Within r²SCAN, Sn₂NbS₂ (R3m, #160) (wavelength: 633, thickness: 10) is found to have a reflectance at 633 nm of 62 %, a plasmonic quality −ε1/ε2 at 633 nm of 0.40, a lightness L* of 82, a redness a* of -4, a yellowness b* of 7 and a chroma C* of 8. LiSr₂Rh (Fm3̄m, #225) (wavelength: 633, thickness: 10) was studied in GGA-PBEsol, where its reflectance at 633 nm equals 56 %, its plasmonic quality −ε1/ε2 at 633 nm equals 0.36, its lightness L* equals 79, its redness a* equals 3, its yellowness b* equals -1 and its chroma C* equals 3. Within r2SCAN+rVV10, Ti₂O₃ (Cmcm, #63) (wavelength: 633, thickness: 10) is found to have a reflectance at 633 nm of 43 %, a plasmonic quality −ε1/ε2 at 633 nm of 0.00, a lightness L* of 70, a redness a* of -7, a yellowness b* of 18 and a chroma C* of 19. Within GGA-PBEsol, WCrP₂ (P6₃/mmc, #194) (wavelength: 633, thickness: 10) is found to have a reflectance at 633 nm of 46 %, a plasmonic quality −ε1/ε2 at 633 nm of 0.00, a lightness L* of 73, a redness a* of -1, a yellowness b* of 6 and a chroma C* of 6.